Calculated properties

* monoclinic (P21/c) ZrO2 where La and Si occupy 12.5% and 6.25% of the cation sites and compensating vacancies occupy 3.12% of the O sites, stress-free, one quasi-random Zr26La4Si2O62 cell: r2SCAN (remark: not checked against measurements) direction-averaged optical permittivity 4.61